First-principles data

With RPBE, we obtain for Ti substituting for Ru at the Σ5 (210)[001] symmetric tilt grain boundary in CsCl-type RuAl (one solute atom per 1.19 nm²) (remark: not checked against measurements) an impurity segregation energy at the most favourable site with respect to a substitutional lattice site in bulk RuAl (negative = exothermic) of -1.78 eV.